Computed values

[r²SCAN on r²SCAN+rVV10 geometries] a free-standing (101) film of 6 cation layers cut from tetragonal (P42/nmc) ZrO2, indexed on a 3.6 × 3.6 × 5.2 Å cell, with 2 H2O taken up on each face per 45 Å² cell (remark: not checked against measurements): E_form from bulk monoclinic P21/c and free molecular H2O at 0 K = 145.3 meV per cation, E(parent bulk) − E(monoclinic P21/c bulk) = 79.8 meV per cation
[r²SCAN+rVV10] Pbcn Hf0.5Zr0.5O2 (111) slab in vacuum (5 cation layers), indexed on a 4.9 × 5.7 × 5.2 Å cell, Hf and Zr in alternate planes, with 2 H2O taken up on each face per 48 Å² cell (remark: not checked against measurements; it may have no barrier to the lower form; only metastable): E_form from bulk monoclinic P21/c and free molecular H2O at 0 K = 238.3 meV per cation, ΔE above the lowest-energy configuration found for the same film = 65 meV per cation